Formula; Space group; System; Theory; Result
SrCa2Ga2Si2 (strontium calcium gallium silicide); Immm; -; r2SCAN; "shear modulus 43 GPa; Young's modulus (Y) 101 GPa"
ZnBe2Te3 (zinc beryllium telluride); Cc; -; Boltzmann equation in r²SCAN; "Wigner coherence term as a fraction of the total lattice thermal conductivity at 300 K (r2SCAN, Boltzmann transport) 0.59 %; ratio of maximum to minimum directional lattice thermal conductivity at 300 K from the Boltzmann transport equation with the r2SCAN functional 1.16; lowest directional κL at 300 K (r2SCAN, phonon BTE) 16.04 W/m-K; mean relative phonon linewidth at 300 K (r2SCAN) 0.5 %; mean phonon thermal conductivity at 300 K calculated with the r2SCAN functional 17.45 W/m-K"
CaHf(AsO4)2; C2/m; -; a fit to the RPA's screening (on r²SCAN's bands); inverse screening length 1.38 Å⁻¹
CaNd2ZrN4 (calcium neodymium zirconium nitride); Fmm2; (1 0 0) slab; r2SCAN; surface formation energy 1.71 J/m²